Simulation summary

| Compound | Space group | Case | Method | Result |
|---|---|---|---|---|
| chalcopyrite SnMgAs2 | - | 119Sn Mössbauer effect | r²SCAN+rVV10 | Sn isomer shift δ (vs. CaSnO3 or SnO2) 1.74 mm/s; Sn Mössbauer ΔE_Q -0.03 mm/s; Sn-site V_zz 0.38 ×10²¹ V/m²; η of the EFG at Sn 0.00 |
| Ac3SnN | Pm-3m | 119Sn Mössbauer spectrum | r²SCAN+rVV10 | Sn isomer shift δ (vs. CaSnO3 or SnO2) 1.79 mm/s; Sn Mössbauer ΔE_Q 0.00 mm/s |
| Sn2Pd2Sr | C2/m | 119Sn Mössbauer effect | DFT (r2SCAN) | Sn isomer shift δ (vs. CaSnO3 or SnO2) 1.93 mm/s; Sn Mössbauer ΔE_Q -1.24 mm/s; Sn-site V_zz 15.0 ×10²¹ V/m²; η of the EFG at Sn 0.03 |
| Ir2SnS5 | P2/m | 119Sn Mössbauer effect | r²SCAN+rVV10 | Sn isomer shift δ (vs. CaSnO3 or SnO2) 1.69 mm/s; Sn Mössbauer ΔE_Q 1.54 mm/s; Sn-site V_zz -17.5 ×10²¹ V/m²; η of the EFG at Sn 0.61 |
| SnMgGeCl6 | P42nm | 119Sn Mössbauer effect | r²SCAN+rVV10 | Sn isomer shift δ (vs. CaSnO3 or SnO2) 4.40 mm/s; Sn Mössbauer ΔE_Q 0.24 mm/s; Sn-site V_zz -2.66 ×10²¹ V/m²; η of the EFG at Sn 0.80 |
| SnTiMg2 | P4/mmm | 119Sn Mössbauer effect | DFT (r2SCAN) | Sn isomer shift δ (vs. CaSnO3 or SnO2) 1.70 mm/s; Sn Mössbauer ΔE_Q -0.61 mm/s; Sn-site V_zz 7.35 ×10²¹ V/m²; η of the EFG at Sn 0.18 |
| SrGaSn | P3m1 | 119Sn Mössbauer spectrum | DFT (r2SCAN) | Sn isomer shift δ (vs. CaSnO3 or SnO2) 1.90 mm/s; Sn Mössbauer ΔE_Q 0.16 mm/s; Sn-site V_zz -1.91 ×10²¹ V/m²; η of the EFG at Sn 0.00 |
| Nb2SnTe4 | P21/c | 119Sn Mössbauer effect | r²SCAN+rVV10 | Sn isomer shift δ (vs. CaSnO3 or SnO2) 2.02 mm/s; Sn Mössbauer ΔE_Q 3.03 mm/s; Sn-site V_zz -33.7 ×10²¹ V/m²; η of the EFG at Sn 0.72 |